Simulation summary

When CeRhSb (space group Pnma, no. 62) is calculated with r2SCAN, the maximum magnetic moment on an individual atom is 0.85 Bohr magnetons, the Js is 0.00 T, the magnitude of the spin polarisation of the Fermi-level density of states is 0.0 % and the energy of the lowest non-ferromagnetic order relative to the ferromagnetic state is -8 meV per magnetic atom.